Computed values

Formula; Case; Functional; Remark; Result
MeSO3H adsorbed on amorphous SiO2 with 4.1 OH per nm²; molecular adsorption, coverage 0.69 nm⁻²; r²SCAN+rVV10; "distant slab atoms move, so it may depend on the cell's size; one small patch, and a learned potential made the glass; the surface is metastable, as it has a lower form"; "deformation energy of the surface 0.28 eV; deformation energy of the adsorbate 0.16 eV; interaction energy of the deformed adsorbate and surface -1.64 eV; nonlocal dispersion term of the adsorption energy -0.39 eV"
Mo(110) with adsorbed H2O and no other surface species or termination layer; molecular adsorption, coverage 0.89 nm⁻²; r²SCAN+rVV10; at best metastable, as a reacted form is lower in r2SCAN+rVV10; "deformation energy of the surface 0.06 eV; deformation energy of the adsorbate 0.01 eV; interaction energy of the deformed adsorbate and surface -0.87 eV; nonlocal dispersion term of the adsorption energy -0.14 eV; zero-point energy change on adsorption 0.07 eV; highest harmonic wavenumber of the adsorbate 3763 cm-1"
AlMe2(OiPr) adsorbed on Si(100)-(2×1), with one Cl on each dimer atom; coverage 0.85 per nm², intact; r²SCAN+rVV10; at best metastable, as a reacted form is lower in r2SCAN+rVV10; "deformation energy of the surface 0.00 eV; deformation energy of the adsorbate 0.01 eV; interaction energy of the deformed adsorbate and surface -0.48 eV; nonlocal dispersion term of the adsorption energy -0.32 eV"
CHF3 adsorbed on OH-terminated amorphous InGaZnO4 (6.9 OH nm⁻²); molecular adsorption, coverage 0.86 nm⁻²; r²SCAN+rVV10; "one small patch, and a learned potential made the glass; the surface is metastable, as it has a lower form"; "deformation energy of the surface 0.18 eV; deformation energy of the adsorbate 0.02 eV; interaction energy of the deformed adsorbate and surface -0.71 eV; nonlocal dispersion term of the adsorption energy -0.20 eV; zero-point energy change on adsorption 0.02 eV; highest harmonic wavenumber of the adsorbate 3183 cm-1"
HNMe2 adsorbed on a free monolayer of MoS2, with one top S in 16 missing; molecular adsorption, coverage 0.72 nm⁻²; r²SCAN+rVV10; -; "deformation energy of the surface 0.00 eV; deformation energy of the adsorbate 0.00 eV; interaction energy of the deformed adsorbate and surface -0.39 eV; nonlocal dispersion term of the adsorption energy -0.23 eV"
C2H4 adsorbed on OH-terminated amorphous Al2O3 (7.2 OH nm⁻²); molecular adsorption, coverage 0.90 nm⁻²; r²SCAN+rVV10; "one small patch, and a learned potential made the glass; the surface is metastable, as it has a lower form"; "deformation energy of the surface 0.10 eV; deformation energy of the adsorbate 0.00 eV; interaction energy of the deformed adsorbate and surface -0.56 eV; nonlocal dispersion term of the adsorption energy -0.18 eV; zero-point energy change on adsorption 0.05 eV; highest harmonic wavenumber of the adsorbate 3228 cm-1"
DMAC (AlMe2Cl) on bare Ru(0001); molecular adsorption, coverage 0.99 nm⁻²; r²SCAN+rVV10; at best metastable, as a reacted form is lower in r2SCAN+rVV10; "deformation energy of the surface 0.27 eV; deformation energy of the adsorbate 0.70 eV; interaction energy of the deformed adsorbate and surface -3.23 eV; nonlocal dispersion term of the adsorption energy -0.62 eV"
SiMe3(OMe) adsorbed on bare α-MoO3(010); molecular adsorption, coverage 0.77 nm⁻²; r²SCAN+rVV10; at best metastable, as a reacted form is lower in r2SCAN+rVV10; "deformation energy of the surface 0.03 eV; deformation energy of the adsorbate 0.01 eV; interaction energy of the deformed adsorbate and surface -0.40 eV; nonlocal dispersion term of the adsorption energy -0.30 eV"
HF on rutile TiO2(110) with a fluorinated surface of 5.2 terminal and 5.2 bridging F per nm²; molecular adsorption, coverage 0.87 nm⁻²; r²SCAN+rVV10; the surface is metastable, as it has a lower form; "deformation energy of the surface 0.05 eV; deformation energy of the adsorbate 0.00 eV; interaction energy of the deformed adsorbate and surface -0.35 eV; nonlocal dispersion term of the adsorption energy -0.08 eV; zero-point energy change on adsorption 0.06 eV; highest harmonic wavenumber of the adsorbate 3876 cm-1"
PH3 adsorbed on fluorinated wurtzite ZnO(10-10), with 11.9 F per nm²; coverage 0.75 per nm², intact; r²SCAN+rVV10; "the surface is metastable, as it has a lower form; a bond of the surface opens"; "deformation energy of the surface 0.86 eV; deformation energy of the adsorbate 0.13 eV; interaction energy of the deformed adsorbate and surface -1.82 eV; nonlocal dispersion term of the adsorption energy -0.11 eV; zero-point energy change on adsorption 0.09 eV; highest harmonic wavenumber of the adsorbate 2506 cm-1"
Si2Cl6 adsorbed on hydroxylated m-ZrO2(-111), 4.5 bridging OH nm⁻²; molecular adsorption, coverage 0.75 nm⁻²; r²SCAN+rVV10; "partly dissociated, with a bond stretched by over 18%; a bond of the surface opens"; "deformation energy of the surface 2.49 eV; deformation energy of the adsorbate 3.99 eV; interaction energy of the deformed adsorbate and surface -9.01 eV; nonlocal dispersion term of the adsorption energy -0.66 eV"
NiCp2 adsorbed on fluorinated monoclinic HfO2(-111), with 18.3 F per nm²; molecular adsorption, coverage 0.76 nm⁻²; r²SCAN+rVV10; "the surface is metastable, as it has a lower form; a bond of the surface opens"; "deformation energy of the surface 0.19 eV; deformation energy of the adsorbate 0.03 eV; interaction energy of the deformed adsorbate and surface -0.93 eV; nonlocal dispersion term of the adsorption energy -0.43 eV"
atomic O adsorbed on bare 4H-SiC(11-20); surface coverage 0.93 /nm²; r²SCAN+rVV10; a bond of the surface opens; "deformation energy of the surface 3.35 eV; interaction energy of the deformed adsorbate and surface -8.87 eV; nonlocal dispersion term of the adsorption energy -0.12 eV; zero-point energy change on adsorption 0.10 eV; highest harmonic wavenumber of the adsorbate 713 cm-1"
aniline adsorbed on bare β-Si3N4(0001); molecular adsorption, coverage 0.67 nm⁻²; r²SCAN+rVV10; the surface is metastable, as it has a lower form; "deformation energy of the surface 2.10 eV; deformation energy of the adsorbate 5.16 eV; interaction energy of the deformed adsorbate and surface -11.42 eV; nonlocal dispersion term of the adsorption energy -0.59 eV"
SiH(NMe2)3 adsorbed on bare β-Ga2O3(010); molecular adsorption, coverage 0.73 nm⁻²; r²SCAN+rVV10; "the surface is metastable, as it has a lower form; at best metastable, as a reacted form is lower in r2SCAN+rVV10"; "deformation energy of the surface 1.17 eV; deformation energy of the adsorbate 3.21 eV; interaction energy of the deformed adsorbate and surface -7.75 eV; nonlocal dispersion term of the adsorption energy -0.82 eV"
HNEt2 adsorbed on bare TiN(100); molecular adsorption, coverage 0.86 nm⁻²; r²SCAN+rVV10; -; "deformation energy of the surface 0.09 eV; deformation energy of the adsorbate 0.12 eV; interaction energy of the deformed adsorbate and surface -1.36 eV; nonlocal dispersion term of the adsorption energy -0.44 eV"